Computed values

Calculations on cubic indium nitride with PET-OMat-S (machine-learned potential) yield a bulk modulus of 120 GPa. As measured, InN (wurtzite, P63mc) has a bulk modulus of 144 GPa (X-ray diffraction).
With RPBE, we obtain for cubic cesium cadmium chloride a bulk modulus of 28 GPa.
Calculations on Pt$_{2}$Co$_{2}$Cu$_{11}$Ni in I4/mmm, #139 with EAM (force field) yield a bulk modulus of 153 GPa.
Calculations on TiNbCN in C2/m with PET-MAD-S 1.6 (machine-learned potential) yield a bulk modulus of 266 GPa.